Crystal, Space group, System, Functional, Remark, Result
InGaZnO₄, P2/m, "point defect Se_O, Ga and Zn ordered in rows, charge +3, spin 1/2, on the O site with 1 Ga and 3 In at a mean 2.15 Å, about C1 symmetry, nucleus: Ga with 4 O at 1.81 to 1.93 Å and 1 Se at 2.63 Å, 2.63 Å from the atom with the most spin", HSE, "this charge is never the stable one; the sign means little, as η is near 1", nuclear quadrupole coupling constant (NQCC) of gallium-69 30.9 MHz; asymmetry of the EFG tensor 0.92
hexagonal GaN, -, "Hᵢ-Fᵢ complex, charge +1, spin 1/2, about C1 symmetry, nucleus: Ga with 4 N at 1.93 to 1.96 Å, 4.32 Å from the atom with the most spin", PBEsol on HSE06 geometries, "a lower, rearranged state exists", nuclear quadrupole coupling constant (NQCC) of gallium-69 -6.72 MHz; spin density integrated over the atom's Voronoi cell 0.010 electrons
beta-Ga₂O₃, C2/m, "point defect As_O, charge 0, spin 1/2, on the O site with 3 Ga at a mean 1.91 Å, about Cs symmetry, nucleus: Ga with 4 O at 1.84 to 1.87 Å, 3.02 Å from the atom with the most spin, mean of 2 alike", r2SCAN on HSE06 geometries, this charge is never the stable one, nuclear quadrupole coupling constant (NQCC) of gallium-69 18.6 MHz; spin density integrated over the atom's Voronoi cell 0.012 electrons
HfZrO₄, Pc, "point defect Ga_Hf, polar orthorhombic phase, Hf and Zr in alternate (001) planes, charge +1, spin 1, about C1 symmetry, nucleus: Ga with 5 O at 1.90 to 2.04 Å, part of the defect, 2.01 Å from the atom with the most spin", r2SCAN on HSE06 geometries, "a lower, rearranged state exists", nuclear quadrupole coupling constant (NQCC) of gallium-69 -15.3 MHz; spin density integrated over the atom's Voronoi cell -0.011 electrons